Calculated properties

Q: What does r²SCAN give for V_O in baddeleyite (O2Zr) (O site with Zr coordination number 4 and average bond distance 2.21 Å, supercell moment 1 μB for charge +1, 0 μB for charge 0, metastable atomic arrangement for charge +1) (remark: such barriers missed their lab check, and real ones can be far lower)?
A: The E_b,n (classical, CC diagram, q = +1 before capture) is 0.06 eV and the Marcus barrier height for electron trapping at the defect with charge +1 is 0.05 eV.

Q: What does LAK on r²SCAN geometries give for InAs (F-43m) with Zn replacing 3.12% of the In atoms (5.6×10²⁰ cm⁻³) (neutral dopant repeated periodically, cell clamped at the dopant-free r2SCAN+rVV10 lattice, SO coupling ignored) (remark: not checked against measurements)?
A: The free-hole density normalized to the dopant density (p/N_dop) is 1.